First-principles data

r2SCAN+rVV10//rev-vdW-DF2 run on the reaction Mo(C6H6)(CO)3* + O* → Mo(C6H6)(CO)2* + CO2* on Mo(110) (remark: the same calculation in rev-vdW-DF2 missed its lab check) finished: barrier height from the separately adsorbed reactants = 2.45 eV
rev-vdW-DF2 run on reaction Ru(tmm)(CO)3* + O* → Ru(tmm)(CO)2* + CO2* on Ru(10-15), tmm: trimethylenemethane (remark: this method missed its lab check; the path may rise further; only an estimate, as no saddle converged) finished: barrier height from the separately adsorbed reactants = 1.15 eV
rev-vdW-DF2 run on cyclo[CCH(O)CH2CH2CCHCH2CH2]_ad + O_ad → cyclo[CCH(O)CH2CH2CCHCH2CH]_ad + OH_ad on the (111) surface of Rh (remark: this method missed its lab check; only an estimate, as no saddle converged) finished: barrier height from the separately adsorbed reactants = 1.06 eV